Calculated properties

Within binary-encounter-Bethe (BEB) theory on G0W0 levels//ωB97X-D3(BJ), gaseous ZrCpMe3 (name: (cyclopentadienyl)trimethylzirconium) (remark: not checked against measurements) is found to have a total electron-impact ionization cross section at 70 eV of 27.7 Å², a total electron-impact ionization cross section at 100 eV of 26.6 Å², a total electron-impact ionization cross section at 200 eV of 20.7 Å², a total electron-impact ionization cross section at 500 eV of 11.9 Å² and a total electron-impact ionization cross section at 1000 eV of 7.20 Å².
Within binary-encounter-Bethe (BEB) theory on G0W0 levels//ωB97X-D3(BJ), gaseous allyl (name: allyl radical) (remark: not checked against measurements) is found to have a total electron-impact ionization cross section at 70 eV of 8.09 Å², a total electron-impact ionization cross section at 100 eV of 7.81 Å², a total electron-impact ionization cross section at 200 eV of 6.11 Å², a total electron-impact ionization cross section at 500 eV of 3.55 Å² and a total electron-impact ionization cross section at 1000 eV of 2.14 Å².
gaseous SnMe(NH2)3 (name: triamido(methyl)tin) was studied in binary-encounter-Bethe (BEB) theory on G0W0 levels//ωB97X-D3(BJ) (remark: not checked against measurements), where its total electron-impact ionization cross section at 70 eV equals 15.9 Å², its total electron-impact ionization cross section at 100 eV equals 15.3 Å², its total electron-impact ionization cross section at 200 eV equals 12.0 Å², its total electron-impact ionization cross section at 500 eV equals 6.99 Å² and its total electron-impact ionization cross section at 1000 eV equals 4.21 Å².
Within binary-encounter-Bethe (BEB) theory on G0W0 levels//ωB97X-D3(BJ), gaseous GaH2(NH2) (name: amidodihydridogallium) (remark: not checked against measurements) is found to have a total electron-impact ionization cross section at 70 eV of 6.75 Å², a total electron-impact ionization cross section at 100 eV of 6.62 Å², a total electron-impact ionization cross section at 200 eV of 5.47 Å², a total electron-impact ionization cross section at 500 eV of 3.46 Å² and a total electron-impact ionization cross section at 1000 eV of 2.21 Å².
Within binary-encounter-Bethe (BEB) theory on G0W0 levels//ωB97X-D3(BJ), gaseous TiCl2(NEt2) (name: dichloro(diethylamido)titanium) (remark: not checked against measurements) is found to have a total electron-impact ionization cross section at 70 eV of 24.5 Å², a total electron-impact ionization cross section at 100 eV of 23.7 Å², a total electron-impact ionization cross section at 200 eV of 18.7 Å², a total electron-impact ionization cross section at 500 eV of 10.9 Å² and a total electron-impact ionization cross section at 1000 eV of 6.62 Å².
gaseous Mg(iPr)Cl (name: chloro(isopropyl)magnesium) was studied in binary-encounter-Bethe (BEB) theory on G0W0 levels//ωB97X-D3(BJ) (remark: not checked against measurements), where its total electron-impact ionization cross section at 70 eV equals 15.6 Å², its total electron-impact ionization cross section at 100 eV equals 14.8 Å², its total electron-impact ionization cross section at 200 eV equals 11.3 Å², its total electron-impact ionization cross section at 500 eV equals 6.40 Å² and its total electron-impact ionization cross section at 1000 eV equals 3.83 Å².
gaseous WOBr4 (name: tetrabromooxotungsten) was studied in binary-encounter-Bethe (BEB) theory on G0W0 levels//ωB97X-D3(BJ) (remark: not checked against measurements), where its total electron-impact ionization cross section at 70 eV equals 22.8 Å², its total electron-impact ionization cross section at 100 eV equals 21.6 Å², its total electron-impact ionization cross section at 200 eV equals 16.5 Å², its total electron-impact ionization cross section at 500 eV equals 9.41 Å² and its total electron-impact ionization cross section at 1000 eV equals 5.64 Å².
Within binary-encounter-Bethe (BEB) theory on G0W0 levels//ωB97X-D3(BJ), gaseous Ir(CO)3(NO) (name: tricarbonyl(nitrosyl)iridium) (remark: not checked against measurements) is found to have a total electron-impact ionization cross section at 70 eV of 17.8 Å², a total electron-impact ionization cross section at 100 eV of 18.0 Å², a total electron-impact ionization cross section at 200 eV of 15.2 Å², a total electron-impact ionization cross section at 500 eV of 9.40 Å² and a total electron-impact ionization cross section at 1000 eV of 5.82 Å².
Within binary-encounter-Bethe (BEB) theory on Hartree-Fock orbitals with an ωB97M-V threshold, gaseous SbH2(NEt2) (name: (diethylamido)dihydridoantimony) (remark: not checked against measurements) is found to have a total electron-impact ionization cross section at 70 eV of 18.3 Å², a total electron-impact ionization cross section at 100 eV of 17.5 Å², a total electron-impact ionization cross section at 200 eV of 13.6 Å², a total electron-impact ionization cross section at 500 eV of 7.84 Å² and a total electron-impact ionization cross section at 1000 eV of 4.71 Å².
gaseous LaEtCl2 (name: dichloro(ethyl)lanthanum) was studied in binary-encounter-Bethe (BEB) theory on G0W0 levels//ωB97X-D3(BJ) (remark: not checked against measurements), where its total electron-impact ionization cross section at 70 eV equals 19.2 Å², its total electron-impact ionization cross section at 100 eV equals 18.2 Å², its total electron-impact ionization cross section at 200 eV equals 13.9 Å², its total electron-impact ionization cross section at 500 eV equals 7.94 Å² and its total electron-impact ionization cross section at 1000 eV equals 4.75 Å².
gaseous RuCl2(CO)3 (name: tricarbonyldichlororuthenium) was studied in binary-encounter-Bethe (BEB) theory on G0W0 levels//ωB97X-D3(BJ) (remark: not checked against measurements), where its total electron-impact ionization cross section at 70 eV equals 20.9 Å², its total electron-impact ionization cross section at 100 eV equals 20.7 Å², its total electron-impact ionization cross section at 200 eV equals 16.9 Å², its total electron-impact ionization cross section at 500 eV equals 10.2 Å² and its total electron-impact ionization cross section at 1000 eV equals 6.25 Å².